Simulation summary

* Sb2SnZn in I-42d, no. 122, (1 0 3) surface plane: r2SCAN+rVV10 surface energy 0.72 J/m²
* CoGe4Mn in I4/m, no. 87, (1 1 4) surface plane: DFT (r2SCAN) surface energy 0.83 J/m²
* Sc3SiTe2 in P-3m1, no. 164, (01-13) surface plane: r2SCAN+rVV10 surface energy 0.85 J/m²
* Ca3Ga2O6 in Pc, (010) surface: DFT (r2SCAN) surface energy 0.64 J/m²
* Mg2STe in I-42d, no. 122, (1 0 2) surface plane: DFT (r2SCAN) surface energy 0.48 J/m²
* S32Sn15Zr in R-3m, no. 166, (10-11) surface plane: DFT (r2SCAN) surface energy 0.39 J/m²
* ErF4Na in I41/amd, no. 141, (1 1 2) surface plane: DFT (r2SCAN) surface energy 0.47 J/m²
* Ca2Rh3Si5 in C2/c, no. 15, (1 1 1) surface plane: DFT (r2SCAN) surface energy 1.30 J/m²
* parascandolaite (F3KMg), (2 1 0) surface plane: DFT (r2SCAN) surface energy 0.84 J/m²
* Ag8Hg3Se16Sn4W in P1, no. 1, (-1 1 1) surface plane: r2SCAN+rVV10 surface energy 0.26 J/m²
* Ca4Sb2Te in I-42d, no. 122, (1 0 0) surface plane: DFT (r2SCAN) (remark: may be polar) surface energy 0.81 J/m²
* Cr3Si-type Mo3Sn, (1 0 0) surface plane: r2SCAN+rVV10 surface energy 2.42 J/m²
* CaLa2S4 in I-42d, no. 122, (2 1 1) surface plane: DFT (r2SCAN) surface energy 0.73 J/m²
* CrNb36Si23 in Pmm2, no. 25, (1 1 0) surface plane, spin polarisation off: DFT-PBEsol surface energy 2.35 J/m²
* Al11O24SbSe2Sr8 in P-4, no. 81, (1 1 1) surface plane: DFT (r2SCAN) (remark: may be polar) surface energy 1.08 J/m²
* LiMnNiO4 in Imma, no. 74, (1 0 1) surface plane: DFT (r2SCAN) surface energy 1.27 J/m²
* CuHf4Ru in P4/mmm, no. 123, (1 1 0) surface plane: DFT (r2SCAN) surface energy 2.01 J/m²
* MgSbF5 in C2/c, (010) surface: r2SCAN+rVV10 surface energy 0.36 J/m²
* Ga5NiSc in P4/mmm, no. 123, (1 0 0) surface plane, spin polarisation off: DFT (r2SCAN) surface energy 1.06 J/m²
* MoNiB2 in Pnma, (101) surface, no spin: DFT (r2SCAN) surface energy 2.93 J/m²
* Si4Y5 in P41212, no. 92, (1 1 2) surface plane: DFT (r2SCAN) surface energy 1.33 J/m²
* GeTe3 in P1, no. 1, (0 1 1) surface plane: r2SCAN+rVV10 surface energy 0.32 J/m²
* LiNi3Ga4 in R-3m, (11-20) surface, no spin: DFT (r2SCAN) surface energy 1.00 J/m²
* Ni4Ta3 in I4/mmm, no. 139, (0 0 1) surface plane, spin polarisation off: DFT (r2SCAN) surface energy 2.57 J/m²